Calculated properties

formula; space group; case; functional; remark; result
hexagonal titanium aluminide; No. 187; (0001) biaxial strain, ε = -3%; EAM (force field); without LO-TO splitting; highest zone-center phonon frequency 289 cm⁻¹
Sc2AlN3; C2/m; -4.5% uniaxial strain along [100], other dimensions held; PBE; doubtful: the gap is so narrow that the bands may be inverted; mean electron effective mass 0.25 electron masses